Simulation summary

With PBE+D3, we obtain for γ-cuprous iodide (space group F-43m, #216) an E<sub>form</sub> of -0.05 eV per atom. In the lab, it shows a formation enthalpy of -67.8 kJ/mol, or -0.351 eV/atom (marshite, 298 K).
With r2SCAN+D4, we obtain for rock salt holmium mononitride an E<sub>form</sub> of -2.11 eV per atom. Experiment gives it a formation enthalpy of -356 kJ/mol (rock salt).